* Y4SnTe4 (C2/m), -1.5% biaxial strain in the (100) plane: MACE-MPA-0 (machine-learned potential) strain energy 3.257 meV per atom, average in-plane normal stress (+ tensile, − compressive) -1.066 GPa
* Zr3Ge4 (Cmcm), +2% biaxial strain in the (100) plane, other dimensions held: PET-MAD-S 1.6 (machine-learned potential) strain energy 12.22 meV per atom, average in-plane normal stress (+ tensile, − compressive) 4.948 GPa
* Ag2PdSn (P21/m), +1.5% shear strain between [010] and [100]: PET-OMAD-S (machine-learned potential) strain energy 0.141 meV per atom, shear stress 0.159 GPa
* VPdAu (Pmmm), +2% [001] uniaxial strain, lateral dimensions fixed: PET-OMat-S (machine-learned potential) strain energy 4.508 meV per atom, stress along the uniaxial loading direction (positive for tension) 4.542 GPa